Co(0001), with a full layer of H in fcc hollows versus amorphous SiO2 with 4.1 OH per nm², initial uptake of HfCl4 after the inhibitor (dimethylamino)trimethylsilane (100 Pa; a layer with a one-molecule gap in each cell wherever it stays), precursor supplied at 10 Pa by transition-state theory on optB88-vdW//r2SCAN+rVV10 (no better than guessing on published processes) (remark: r2SCAN+rVV10 missed its lab check on sticking probabilities; first steps on ideal surfaces, not a film's selectivity; one patch of a glass that a learned potential made; the limits are for a further step that takes 1 s or no time; the slab has a lower form; this approach missed its lab check on selectivity; uptake on H-covered Co may be too high; uptake on SiO2 may be too high) -> lower limit of log10 of the uptake rate on H-covered Co over that on SiO2 (150 °C) -22.7, lower limit of log10 of the uptake rate on H-covered Co over that on SiO2 (250 °C) -20.9, upper limit of log10 of the uptake rate on H-covered Co over that on SiO2 (150 °C) -10.8, upper limit of log10 of the uptake rate on H-covered Co over that on SiO2 (250 °C) -8.9